monoclinic C₂₈H₁₀F₈Te₄ [P2₁/c]; optB88-vdW (remark: doubtful: the result may owe much to the strain of another method's geometry); effective mass of electrons: 2.78 mₑ
monoclinic CdSiO₃ [P2₁/c], -1% [010] uniaxial strain; r2SCAN; effective mass of electrons: 0.39 mₑ
tetragonal LiSr₂CuO₄ (lithium strontium copper oxide) [P4/mmm]; PBEsol; effective mass of electrons: 1.28 mₑ
Na2LiSbS4 [I-4]; WC (remark: doubtful); effective mass of electrons: 0.92 mₑ
trigonal Al₆Se₅S [P3m1], P = 2 GPa; r2SCAN+D4; effective mass of electrons: 0.43 mₑ
triclinic C₆H₆N₄O₂ [P1̄], +3% biaxial strain parallel to (001); r2SCAN+D3(BJ) (remark: doubtful); effective mass of electrons: 3.60 mₑ
monoclinic CuNCO [Cm]; r2SCAN+rVV10; effective mass of electrons: 1.35 mₑ
rhombohedral KRuF₆ (potassium ruthenium fluoride) [R3̄]; PBEsol (remark: doubtful); effective mass of electrons: 5.25 mₑ
C20H12F2N4O4 [C2/c], +0.5% biaxial strain in the (100) plane; HSE06+D3(BJ); effective mass of electrons: 8.52 mₑ
rhombohedral YScIn₂N₄ (yttrium scandium indium nitride) [R3m], +3% biaxial strain parallel to (0001); PBEsol; effective mass of electrons: 0.21 mₑ
rhombohedral Sr₂SnI₆ (strontium tin iodide) [R3̄m]; r2SCAN+rVV10; effective mass of electrons: 0.42 mₑ
triclinic YBrClI [P1̄], +1% strain along [010], no Poisson relaxation; rVV10; effective mass of electrons: 1.23 mₑ
Na2SnBrI3 [I4mm]; N12; effective mass of electrons: 0.18 mₑ
cubic Cs₂NaNF₆ [Fm3̄m], P = 3 GPa; r2SCAN+D4+SOC; effective mass of electrons: 1.60 mₑ
monoclinic C₁₈H₈N₄O₂ [C2/m]; r2SCAN+D3(BJ) (remark: doubtful); effective mass of electrons: 1.46 mₑ
monoclinic C₆H₁₄Se₅ [C2], P = 3 GPa; HLE16; effective mass of electrons: 1.27 mₑ
orthorhombic Rb₂MgIBr₃ [Immm]; optB86b-vdW; effective mass of electrons: 0.34 mₑ
Ba4Au2BiP [Pmmm]; HLE17; effective mass of electrons: 0.21 mₑ
orthorhombic perovskite KNbO₃, shear strain of +4.5% between the [001] and [100] directions; mBJ (remark: doubtful: the cells may differ in a second way, such as a distortion that only some of them made, so their differences needn't come from the stated change); effective mass of electrons: 0.73 mₑ
Zn2SSe [R3m], at 4.5 GPa; PBEsol+D3; effective mass of electrons: 0.14 mₑ
rhombohedral ScHI₂ [R3m]; M11-L; effective mass of electrons: 1.40 mₑ
trigonal Ga₅Al₃Se₇S [P3m1], P = 0.5 GPa; HSE06+D3 (remark: doubtful); effective mass of electrons: 0.56 mₑ
K3Tl2AuO2Te [P-4m2]; r2SCAN+D3(BJ)-ATM; effective mass of electrons: 0.59 mₑ
orthorhombic ordered Zr₀.₇₅Hf₀.₂₅O₂ [Pmm2]; r2SCAN; effective mass of electrons: 0.87 mₑ